DFT results

compound, space group, system, theory, result
Be8SeO7, P3m1, -, DD-RSH-CAM, median photon energy hν for optical transitions 13.91 eV
SnBi2O5, Cmc2_1, -, HSE06 hybrid DFT, median photon energy hν for optical transitions 7.824 eV
Mg2NH, Fd-3m, -, r2SCAN meta-GGA, median photon energy hν for optical transitions 6.119 eV
Bi2CaLi4, C2/m, -, r2SCAN meta-GGA, median photon energy hν for optical transitions 3.529 eV
Cu2CdGeS4, I-42m, -, HSEsol, median photon energy hν for optical transitions 6.001 eV
In3GaMg2O8, R3m, -, HSE06 hybrid DFT, median photon energy hν for optical transitions 10.91 eV
TiAgLiK2S4, P1, -, HSE06 hybrid DFT, median photon energy hν for optical transitions 6.314 eV
TaSrNO2, Ima2, -, DFT (PBEsol), median photon energy hν for optical transitions 4.726 eV
BiRhS, P2_13, -, HSE06+BSE, median photon energy hν for optical transitions 2.435 eV
Si2Sb2TeS5, P1, -, r2SCAN+D3(BJ), median photon energy hν for optical transitions 3.794 eV; mixing enthalpy with respect to R-3 SiSbTe3 and R-3 SiSbS3 7.140 meV per atom
ordered CdS0.75Se0.25, Cm, -, r2SCAN meta-GGA, median photon energy hν for optical transitions 5.930 eV
Hg5CdMg4S2Se8, Pm, -, HSE06 hybrid DFT, median photon energy hν for optical transitions 5.397 eV
TiCuCsSe3, P2_1/m, -, r2SCAN meta-GGA, median photon energy hν for optical transitions 3.106 eV
RaNa2SiS4, I-42m, -, DFT (PBEsol), median photon energy hν for optical transitions 6.502 eV
In2BaO4, P2_1/m, -, TASK, median photon energy hν for optical transitions 10.44 eV
wolframite-type scandium orthotantalate, -, -, CAM-B3LYP, median photon energy hν for optical transitions 13.21 eV
GaIn2N3, P31m, "neutral gallium vacancy, 36-atom supercell", r2SCAN meta-GGA, median photon energy hν for optical transitions 1.663 eV
Sn2Ir2Ti2LiNa, P-4m2, -, r2SCANh, median photon energy hν for optical transitions 3.935 eV
Ag2Sc2Sr2Te3Se3, Amm2, -, HSE06 hybrid DFT, median photon energy hν for optical transitions 4.888 eV
Al5GaAs6, P-4m2, -, DFT (PBEsol), median photon energy hν for optical transitions 4.226 eV